First-principles data

Q: What does DFT-HSE06 give for Lu3GeSe2 (Immm, no. 71)?
A: The calculated VBM–CBM gap is 0.00 eV.

Task: estimate the r2SCAN+D3(BJ) result for In2AlGa3Sb6 (P1) (remark: doubtful: it includes the strain energy of another functional's geometry).
Answer: formation energy per atom -0.21 eV atom⁻¹

Q: What does PET-OMat-S (machine-learned potential) give for Rb2HfBr4I2 (C2/m, no. 12)?
A: The lowest zone-center optical phonon frequency (negative if imaginary) is 17.29 cm⁻¹.

Task: estimate the DFT-r2SCAN result for Ge3Si2C (I-4m2, no. 119).
Answer: a 3.697 angstrom, cell parameter along the c axis 15.81 angstrom, D_calc 4.395 g/cm³, ⟨dNN⟩ 2.239 angstrom, smallest first-neighbour distance of silicon 2.340 angstrom and longest center-to-vertex distance in the Si coordination polyhedron 2.347 angstrom

Q: What does DFT-HSE06 give for NbMoCN (P-6m2, no. 187)?
A: The average DOS within approximately ±0.2 eV of the Fermi level is 0.267 states/eV per atom.

Task: estimate the DFT-HSE06 result for CrSbF6 (R-3, no. 148) (+4.5% shear deformation between [1-100] and [0001]).
Answer: lowest zone-center optical phonon frequency (negative if imaginary) 40.91 cm⁻¹

Q: What does vdW-DF-C09 give for Mg5ZnSe2Te4 (P3m1, no. 156)?
A: The calculated minimum direct energy gap is 1.689 eV.

Task: estimate the B3PW91 result for Sr3Sc4O9 (R-3m, no. 166).
Answer: calculated VBM–CBM gap 4.54 eV

Task: estimate the r2SCAN+D3(BJ)-ATM result for ZrGe2O6 (P-31m, no. 162) (remark: without LO-TO splitting).
Answer: highest Γ-point phonon frequency 774 cm⁻¹

Q: What does PET-MAD-S 1.6 (machine-learned potential) give for SnGe7Si4 (P3m1, no. 156)?
A: The lowest zone-center optical phonon frequency (negative if imaginary) is 39.44 cm⁻¹.

Task: estimate the DFT-HSE06 result for SrRhSn (P4/nmm, no. 129).
Answer: bulk modulus K 53 GPa

Q: What does DFT-r2SCAN give for RaTe (Fm-3m, no. 225)?
A: The average ε∞ is 5.076, the long-wavelength index of refraction (isotropic average) is 2.253 and the birefringence (ne − no) is 0.000.